DFT results

compound & symmetry & method & effective mass of electrons in the (001) plane [m₀] & electron effective mass along the c axis [m₀] \\
\hline
rhombohedral CsBe$_2$VCl$_8$ & R$\bar{3}$ & r2SCAN+U+rVV10 & 7.7 & 34 \\